With MACE-MPA-0 (machine-learned potential), we obtain for K2TaAsO6 [Fm-3m, cubic] a shear modulus (Hill average) of 122.7 GPa, a Young's modulus (Hill average) of 293.4 GPa, a Poisson's ratio (Hill average) of 0.196, a longitudinal speed of sound in a polycrystal of 7.340 km/s, a transverse speed of sound in a polycrystal of 4.513 km/s and an elastic Debye temperature of 650.2 K.
With MACE-MPA-0 (machine-learned potential), we obtain for RuTaO4 [Cmmm, orthorhombic] a shear modulus (Hill average) of 62.00 GPa, a Young's modulus (Hill average) of 168.6 GPa, a Poisson's ratio (Hill average) of 0.359, a longitudinal speed of sound in a polycrystal of 5.854 km/s, a transverse speed of sound in a polycrystal of 2.743 km/s and an elastic Debye temperature of 405.9 K.
Calculations on AlGa2PAs2 [Imm2, orthorhombic] with PET-OMat-S (machine-learned potential) yield a shear modulus (Hill average) of 41.28 GPa, a Young's modulus (Hill average) of 102.7 GPa, a Poisson's ratio (Hill average) of 0.244, a Vickers hardness (empirical estimate) of 6.234 GPa, a longitudinal speed of sound in a polycrystal of 5.365 km/s and a transverse speed of sound in a polycrystal of 3.123 km/s.
With EAM (force field), we obtain for fct CoPt a shear modulus (Hill average) of 66.72 GPa, a Young's modulus (Hill average) of 182.9 GPa, an elastic constant C11 of 346.4 GPa, an elastic constant C12 of 165.9 GPa, an elastic constant C13 of 212.0 GPa and an elastic constant C33 of 261.9 GPa. As measured, CoPt (phase not stated) has a Young's modulus of 196.13 GPa (tempered after quenching, partly ordered).
Calculations on ScInGa2O6 [R3] with MACE-MPA-0 (machine-learned potential) yield a shear modulus (Hill average) of 72.64 GPa, a Young's modulus (Hill average) of 191.6 GPa, an elastic constant C11 of 295.3 GPa, an elastic constant C12 of 144.6 GPa, an elastic constant C13 of 109.4 GPa and an elastic constant C33 of 273.1 GPa.
Calculations on W3Nb2 [I4/mmm, tetragonal] with PET-OMAD-S (machine-learned potential) yield a shear modulus (Hill average) of 82.46 GPa, a Young's modulus (Hill average) of 220.7 GPa, an elastic constant C11 of 351.9 GPa, an elastic constant C12 of 174.8 GPa, an elastic constant C13 of 164.1 GPa and an elastic constant C33 of 339.7 GPa.
With PET-OMAD-S (machine-learned potential), we obtain for Al2NAs [P3m1, trigonal] (in the unit cell of Al2NP) a shear modulus (Hill average) of 27.90 GPa, a Young's modulus (Hill average) of 78.10 GPa, an elastic constant C11 of 157.3 GPa, an elastic constant C12 of 108.0 GPa, an elastic constant C13 of 102.2 GPa and an elastic constant C33 of 251.4 GPa.
Calculations on Ta5NbN3 [Cm, monoclinic] with PET-MAD-S 1.6 (machine-learned potential) yield a shear modulus (Hill average) of 109.1 GPa, a Young's modulus (Hill average) of 284.1 GPa, a Poisson's ratio (Hill average) of 0.302, a longitudinal speed of sound in a polycrystal of 5.179 km/s, a transverse speed of sound in a polycrystal of 2.758 km/s and an elastic Debye temperature of 386.5 K.
With PW91, we obtain for YSc2N3 [P-3m1] (remark: doubtful) a shear modulus (Hill average) of 135.8 GPa, a Young's modulus (Hill average) of 325.5 GPa, an elastic constant C11 of 360.0 GPa, an elastic constant C12 of 91.98 GPa, an elastic constant C13 of 84.30 GPa and an elastic constant C33 of 380.4 GPa.
With GFN1-xTB (tight binding), we obtain for SnSi3 [P-4m2, tetragonal] a shear modulus (Hill average) of 32.71 GPa, a Young's modulus (Hill average) of 86.41 GPa, an elastic constant C11 of 128.4 GPa, an elastic constant C12 of 45.16 GPa, an elastic constant C13 of 64.93 GPa and an elastic constant C33 of 116.9 GPa.
Calculations on VGe2Sb [R3m, rhombohedral] with PET-OMAD-S (machine-learned potential) yield a shear modulus (Hill average) of 24.38 GPa, a Young's modulus (Hill average) of 66.33 GPa, an elastic constant C11 of 112.0 GPa, an elastic constant C12 of 53.21 GPa, an elastic constant C13 of 69.88 GPa and an elastic constant C33 of 102.8 GPa.
With PBE+D4, we obtain for In3P2As [I-4m2] a shear modulus (Hill average) of 29.09 GPa, a Young's modulus (Hill average) of 75.36 GPa, an elastic constant C11 of 107.0 GPa, an elastic constant C12 of 28.28 GPa and an elastic constant C13 of 48.87 GPa.